DFT results

ordered Cd0.25Zn0.75Se0.5Te0.5 in #35 was studied in PET-OMAD-S+D3(BJ) (machine-learned potential), where its bulk elastic modulus equals 57 GPa.

Within PET-OMat-S (machine-learned potential), C1 N1 Nb2 (11-20) in #156 (9.8 Å thick) is found to have an E_surf of 1.37 J m⁻².

The neutral Zr vacancy (VZr) (site 2 of 2) in ordered Hf0.25Zr0.5Ti0.25Si2 in #8 (36-atom cell, chemical potentials of the pure elements) was studied in r2SCAN meta-GGA, where its formation enthalpy equals 3.46 eV.

Within DFT-LDA, Hg substituting for Al (4-fold site) in MgAl2O4 in R3m (1 in 8) (remark: doubtful: it includes the strain energy of another functional's geometry) is found to have a substitutional energy of 8.11 eV.